DFT results

r2SCAN+rVV10 run on AuGaSe₂ (Cc) finished: electron density of states mass = 0.43 m_e, effective density of conduction states at 300 K = 7.2e+18 per cm³, distance to the next conduction band = 0.08 eV, hole mass = 0.42 m_e, hole density of states mass = 0.55 m_e, effective density of valence states at 300 K = 1e+19 per cm³
r2SCAN+U run on LuNiF₆ (C2/m) finished: electron density of states mass = 1.2 m_e, effective density of conduction states at 300 K = 3.2e+19 per cm³, distance to the conduction bottom of the other spin = 1.61 eV, hole mass = 1.4 m_e, hole density of states mass = 3.1 m_e, effective density of valence states at 300 K = 1.4e+20 per cm³
r2SCAN+rVV10 run on Rb₃NaTe₂ (Ibam) finished: electron density of states mass = 0.26 m_e, effective density of conduction states at 300 K = 3.4e+18 per cm³, distance to the next conduction band = 1.11 eV, hole mass = 6.0 m_e, hole density of states mass = 6.8 m_e, effective density of valence states at 300 K = 4.5e+20 per cm³
r2SCAN+rVV10 run on C₃H₉Li₂NO₇S (P-1) finished: electron density of states mass = 8.9 m_e, effective density of conduction states at 300 K = 6.6e+20 per cm³, distance to the next conduction band = 0.10 eV, hole mass = 48 m_e, hole density of states mass = 18 m_e, effective density of valence states at 300 K = 1.9e+21 per cm³
r2SCAN+U run on Na₂FeU₂(C₂O₄)₆·4H₂O (P-1) finished: electron density of states mass = 13 m_e, effective density of conduction states at 300 K = 1.2e+21 per cm³, distance to the next conduction band of its spin = 0.00 eV, distance to the conduction bottom of the other spin = 0.82 eV, hole density of states mass = 13 m_e, effective density of valence states at 300 K = 1.2e+21 per cm³
r2SCAN+rVV10 run on RbPrHgTe₃ (Cmcm) finished: electron density of states mass = 0.25 m_e, effective density of conduction states at 300 K = 3.2e+18 per cm³, distance to the next conduction band = 0.55 eV, hole mass = 0.45 m_e, hole density of states mass = 0.67 m_e, effective density of valence states at 300 K = 1.4e+19 per cm³
r2SCAN+U run on CuMgFeF₆ (P4₂nm) finished: electron density of states mass = 5.2 m_e, effective density of conduction states at 300 K = 2.9e+20 per cm³, distance to the next conduction band of its spin = 0.07 eV, hole mass = 12 m_e, hole density of states mass = 20 m_e, effective density of valence states at 300 K = 2.2e+21 per cm³
DFT (r2SCAN) run on CsNaOsO₄ (I-4) finished: electron density of states mass = 5.5 m_e, effective density of conduction states at 300 K = 3.3e+20 per cm³, distance to the next conduction band = 0.41 eV, hole mass = 33 m_e, hole density of states mass = 25 m_e, effective density of valence states at 300 K = 3.2e+21 per cm³
DFT (r2SCAN) run on AuSbO₄ (Cc) finished: electron density of states mass = 0.42 m_e, effective density of conduction states at 300 K = 6.9e+18 per cm³, distance to the next conduction band = 0.38 eV, hole mass = 2.2 m_e, hole density of states mass = 6.4 m_e, effective density of valence states at 300 K = 4.1e+20 per cm³
DFT (r2SCAN) run on AgBS₂ (R3c) finished: electron density of states mass = 4.4 m_e, effective density of conduction states at 300 K = 2.3e+20 per cm³, distance to the next conduction band = 0.00 eV, hole mass = 2.7 m_e, hole density of states mass = 4.1 m_e, effective density of valence states at 300 K = 2.1e+20 per cm³
DFT (r2SCAN) run on CaAl₂C₂ (P-3m1) finished: electron density of states mass = 1.3 m_e, effective density of conduction states at 300 K = 3.8e+19 per cm³, distance to the next conduction band = 2.66 eV, hole mass = 0.80 m_e, hole density of states mass = 1.7 m_e, effective density of valence states at 300 K = 5.6e+19 per cm³
r2SCAN+rVV10 run on Ba₃FeUSe₆ (R-3c) finished: electron density of states mass = 3.4 m_e, effective density of conduction states at 300 K = 1.6e+20 per cm³, distance to the next conduction band of its spin = 0.00 eV, hole mass = 28 m_e, hole density of states mass = 11 m_e, effective density of valence states at 300 K = 8.9e+20 per cm³
DFT (r2SCAN) run on Co₄SnS₈ (F-43m) finished: electron density of states mass = 0.78 m_e, effective density of conduction states at 300 K = 1.7e+19 per cm³, distance to the next conduction band = 0.35 eV, hole mass = 4.2 m_e, hole density of states mass = 19 m_e, effective density of valence states at 300 K = 2.1e+21 per cm³
DFT (r2SCAN) run on Sr₂Pt₃O₈ (C2/m) finished: electron density of states mass = 4.1 m_e, effective density of conduction states at 300 K = 2.1e+20 per cm³, distance to the next conduction band = 0.34 eV, hole mass = 3.5 m_e, hole density of states mass = 5.0 m_e, effective density of valence states at 300 K = 2.8e+20 per cm³
r2SCAN+rVV10 run on Cs₂TiI₆ (Fm-3m) finished: electron density of states mass = 5.5 m_e, effective density of conduction states at 300 K = 3.3e+20 per cm³, distance to the next conduction band = 0.00 eV, hole mass = 1.1 m_e, hole density of states mass = 4.2 m_e, effective density of valence states at 300 K = 2.1e+20 per cm³
r2SCAN+rVV10 run on HgSnI2 (R3m) finished: electron density of states mass = 0.31 m_e, effective density of conduction states at 300 K = 4.4e+18 per cm³, distance to the next conduction band = 0.73 eV, hole mass = 0.49 m_e, hole density of states mass = 0.52 m_e, effective density of valence states at 300 K = 9.3e+18 per cm³
DFT (r2SCAN) run on RaPbF6 (R-3) finished: electron density of states mass = 0.75 m_e, effective density of conduction states at 300 K = 1.6e+19 per cm³, hole mass = 7.7 m_e, hole density of states mass = 28 m_e, effective density of valence states at 300 K = 3.7e+21 per cm³, distance to the next valence band = 0.00 eV
r2SCAN+rVV10 run on InHCl (I4/mmm) finished: electron density of states mass = 3.0 m_e, effective density of conduction states at 300 K = 1.3e+20 per cm³, distance to the next conduction band = 0.10 eV, hole mass = 1.7 m_e, hole density of states mass = 5.8 m_e, effective density of valence states at 300 K = 3.5e+20 per cm³
r2SCAN+rVV10 run on RbAgTiBr₆ (P312) finished: electron density of states mass = 3.9 m_e, effective density of conduction states at 300 K = 2e+20 per cm³, distance to the next conduction band = 0.10 eV, hole mass = 6.4 m_e, hole density of states mass = 8.2 m_e, effective density of valence states at 300 K = 5.9e+20 per cm³
DFT (r2SCAN) run on In₃Ta₃O₆(BO₃)₂ (P-62m) finished: electron density of states mass = 0.70 m_e, effective density of conduction states at 300 K = 1.5e+19 per cm³, distance to the next conduction band = 0.37 eV, hole mass = 1.1 m_e, hole density of states mass = 1.6 m_e, effective density of valence states at 300 K = 4.8e+19 per cm³
r2SCAN+rVV10 run on C26H32N2O8 (P-1) finished: electron density of states mass = 6.4 m_e, effective density of conduction states at 300 K = 4.1e+20 per cm³, distance to the next conduction band = 0.93 eV, hole mass = 27 m_e, hole density of states mass = 16 m_e, effective density of valence states at 300 K = 1.6e+21 per cm³
r2SCAN+U run on Ce₂Br₂Cl₃ (C2/m) finished: electron density of states mass = 26 m_e, effective density of conduction states at 300 K = 3.3e+21 per cm³, distance to the next conduction band of its spin = 0.25 eV, hole mass = 17 m_e, hole density of states mass = 15 m_e, effective density of valence states at 300 K = 1.4e+21 per cm³
DFT (r2SCAN) run on Pb3Si2B6O16 (P-1) finished: electron density of states mass = 1.1 m_e, effective density of conduction states at 300 K = 2.9e+19 per cm³, distance to the next conduction band = 0.81 eV, hole mass = 3.9 m_e, hole density of states mass = 5.5 m_e, effective density of valence states at 300 K = 3.3e+20 per cm³
r2SCAN+rVV10 run on LaGaSe₂ (P2₁/m) finished: electron density of states mass = 0.39 m_e, effective density of conduction states at 300 K = 6.2e+18 per cm³, distance to the next conduction band = 1.08 eV, hole mass = 0.30 m_e, hole density of states mass = 0.86 m_e, effective density of valence states at 300 K = 2e+19 per cm³